Simulation summary

- halite-structured Al$_{0.67}$Sc$_{0.33}$N with a cation-site Mg occupancy of 12.5% and compensating nitrogen vacancies making up 4.17% of the N sublattice, cell and ions relaxed to zero stress, single Al$_{26}$Sc$_{16}$Mg$_6$N$_{46}$ SQS cell: r2SCAN+rVV10 mean net Bader charge of Al 2.51 e, mean net Bader charge of Sc 1.89 e, mean net Bader charge of Mg 1.70 e, mean net Bader charge of N -2.29 e
- otherwise H-passivated Si(001)-2×1 surface, reaction Si2H5* + H* → SiH2* + SiH4(g) (elimination from an adsorbed fragment; the group's SiH3 leaves with the other site's H, and its Si atom bonds to that site) at the two atoms of one dimer (Si-Si2H5 and Si-H), 2.36 nm² surface cell: r2SCAN+rVV10 Si-Si bond length of the newly formed bond in the product 2.32 Å
- elementary step BH$_2$N(CH$_3$)$_2$* + * → BHN(CH$_3$)$_2$* + H* on Mo(321): optB88-vdW//rev-vdW-DF2 (remark: the same calculation in rev-vdW-DF2 missed its lab check) E$_{TS}$ − E$_{IS}$, with the adsorbed reactant as initial state 0.31 eV, apparent activation energy relative to the gas-phase reactant -1.93 eV
- 1T-HfS$_2$ [No. 164], carbon substituting for sulfur: DD-RSH-CAM minimum C–S interatomic distance in charge state +2 1.85 Å, displacement of C from the lattice site in charge state +2 2.14 Å, minimum C–S interatomic distance in charge state +1 1.81 Å, displacement of C from the lattice site in charge state +1 1.49 Å, minimum C–S interatomic distance in charge state 0 1.89 Å, displacement of C from the lattice site in charge state 0 1.38 Å
- gas-phase reaction Sn(nPr)Cl3 → SnHCl3 + propene: PBE0-D3(BJ) (remark: not checked against measurements) ΔH‡ (298 K), one step 281.4 kJ/mol, single-step entropy of activation, ΔS‡, at 298 K and 1 bar -11 J/(mol K)
- the gas-phase dissociative ionization e⁻ + ZrF4(NMe3) → ZrF3(NMe3) + F⁺ + 2 e⁻: B2GP-PLYP-D3(BJ)//ωB97X-D3(BJ) (remark: not checked against measurements) thermochemical threshold at 0 K 24.17 eV
- amorphous In-Ga-Zn oxide (In:Ga:Zn = 1:1:4), O atom (bonded to 2 In and 2 Zn; 3.24 Å from the defect) at an O vacancy holding one H (charge -1; as H on metal; the missing O was bonded to 4 Zn; nearest metals Zn at 1.9 Å, Zn at 2.1 Å, Zn at 2.1 Å, Zn at 2.8 Å and Zn at 3.0 Å): LAK on r2SCAN geometries (remark: such values missed their lab check; a learned potential made the glass; it may ionize in a larger cell; metals trap two of the electrons, and in HSE06 such forms are almost never as stable as charge +1) nuclear quadrupole coupling constant C_Q of ¹⁷O -2.72 MHz
- θ-Al2O3 [C2/m], N on O's site, charge +2, spin 1/2, on the O site with 3 Al at a mean 1.83 Å, about C1 symmetry, nucleus: Al with 3 O at 1.72 to 1.75 Å and 1 N at 1.91 Å, 1.91 Å from the atom with the most spin: r2SCAN on HSE06 geometries (remark: the isotropic part lacks core polarization) ²⁷Al isotropic hyperfine coupling constant -26.0 MHz, b(²⁷Al) = (A$_∥$ − A$_{iso}$)/2 1.26 MHz
- Be,O-codoped wurtzite AlN with 4.17% of the cation sites occupied by Be and 4.17% of the anion sites by O, cell and ions relaxed to zero stress, single Al$_{46}$Be$_2$N$_{46}$O$_2$ SQS cell: LDA (remark: not checked against measurements) lattice parameter a 3.082 Å, c-axis length 4.921 Å
- Ru$_9$Zn$_7$Sb$_8$ [No. 225], structure optimized with r2SCAN: r2SCAN + SOC average carrier speed at the Fermi level 3.13 ×10⁵ m/s
- amorphous SiO$_2$ with 4.1 F/nm², reaction Si* + F* + Si(CH3)3(OCH3)(g) → Si(OCH3)* + SiF(CH3)3(g) at a top Si atom (originally bonded to 3 O and 1 F), 1.45 nm² surface cell: HSE06-D3(BJ)//r2SCAN+rVV10 (remark: not checked against measurements; one patch of a glass that a learned potential made) reaction energy ΔE for taking up the ligand -0.24 eV
- LaPdCd$_2$ [No. 63], r2SCAN-relaxed structure, a < c < b: HSE06 + Boltzmann transport with a constant mean free path (remark: the same calculation in r2SCAN missed its lab check; so anisotropic that a polycrystal's value can lie far from the mean) apparent charge-carrier density from the modulus of the mean Hall constant at 295 K 1.86 ×10²² cm⁻³, μ$_H$(295 K) per nm of mean free path 1.50 cm²/(V s)
- bare Ru(0001), reaction [C2F3O2]* + Ru(EtCp)2 → EtCp* + [C2F3O2]Ru(EtCp)* (Ru(EtCp)2 = bis(ethylcyclopentadienyl)ruthenium) at a full inhibitor layer of CF3COOH (bound by CF3COOH → C2O2F3* + ½ H2; 6.3 per nm²), less one molecule per cell,, 1.57 nm² cell: r2SCAN+rVV10 (remark: not checked against measurements; from a constrained structure, not a true saddle) saddle-point energy relative to the isolated reactants 4.27 eV, E$_a$ from the adsorbed state 5.21 eV
- bare W(110), surface W atom (bonded to 10 W, and to Mo of the adsorbate; level with the adsorbate-free surface's top heavy atom; one of 2 alike) beside reacted MoOCl4 (split into Cl2Mo (on W), O (on W) and 2 × Cl (on W)), coverage 0.88 per nm²: r2SCAN ΔSCF on r2SCAN+rVV10 geometries (remark: its lab check passed, but had no case like this; other products may be lower) W 4f7/2 core-level binding energy relative to E$_F$ (calibrated against one experimental peak) 30.89 eV, binding energy offset of the tungsten 4f7/2 photoemission peak from the substrate's own peak -0.50 eV, initial-state contribution to the W 4f7/2 core-level shift relative to the substrate peak -0.48 eV, final-state (screening) contribution to the W 4f7/2 binding energy shift from the substrate line -0.02 eV
- fluorosilicate glass (SiOF) with 7% F (modelled as Si36F8O68), one HF molecule, at one cell's bottleneck, in a ring of 13 Si and 13 O atoms, centred 2.34 Å from the nearest atom of the undisturbed glass, closest contact H to O 1.80 Å, at the transition state: r2SCAN+rVV10 (remark: the glass is a bond-switching model) net AIM charge on the molecule -0.03 e, molecular bond distance d$_{mol}$ 0.943 Å, maximum host-atom displacement 0.29 Å, glass deformation energy E$_{def}$ 0.11 eV
- gas-phase reaction Ir(EtCp)(cod) → Ir(EtCp) + cod, cod: 1,5-cyclooctadiene: PBE0-D3(BJ) (remark: not checked against measurements) BDE at 298 K 501.2 kJ/mol, ΔrS(298 K, 1 bar) 242 J/(mol K)